Computed values

r²SCAN+rVV10 run on monolayer antimonene on RuAl(110) (remark: the sheet didn't stay whole) finished: W_ad (unrelaxed) = 2.487 J/m^2, interlayer spacing at the contact = 2.366 Å, contact work function = 4.884 eV, change in E_vac after adding the 2D layer = -0.549 eV
r²SCAN+rVV10 run on 1L-SnS contacted by Al(100) finished: W_ad (unrelaxed) = 0.526 J/m^2, interlayer spacing at the contact = 2.923 Å, contact work function = 4.439 eV, change in E_vac after adding the 2D layer = -0.332 eV
r²SCAN+rVV10 run on 1L-PtTe2 contacted by Ag(110) finished: W_ad (unrelaxed) = 0.961 J/m^2, interlayer spacing at the contact = 2.502 Å, contact work function = 4.178 eV, change in E_vac after adding the 2D layer = 0.314 eV
r²SCAN+rVV10 run on 1L-SnO contacted by AuIn2(111) finished: W_ad (unrelaxed) = 0.443 J/m^2, interlayer spacing at the contact = 2.746 Å, contact work function = 4.166 eV, change in E_vac after adding the 2D layer = -0.315 eV
r²SCAN+rVV10 run on 1L-GeSe contacted by TaN(110) (remark: the sheet didn't stay whole) finished: W_ad (unrelaxed) = 3.808 J/m^2, interlayer spacing at the contact = 2.408 Å, contact work function = 4.434 eV, change in E_vac after adding the 2D layer = 0.259 eV
r²SCAN+rVV10 run on monolayer GaSe on Ir(100) finished: W_ad (unrelaxed) = 1.188 J/m^2, interlayer spacing at the contact = 2.327 Å, contact work function = 5.744 eV, change in E_vac after adding the 2D layer = -1.346 eV
r²SCAN+rVV10 run on 1L-GeSe contacted by MoSi2(110) finished: W_ad (unrelaxed) = 1.402 J/m^2, interlayer spacing at the contact = 2.688 Å, contact work function = 4.135 eV, change in E_vac after adding the 2D layer = 0.060 eV
r²SCAN+rVV10 run on 1L-MoTe2 contacted by AuIn2(111) finished: W_ad (unrelaxed) = 0.469 J/m^2, interlayer spacing at the contact = 2.974 Å, contact work function = 4.215 eV, change in E_vac after adding the 2D layer = 0.025 eV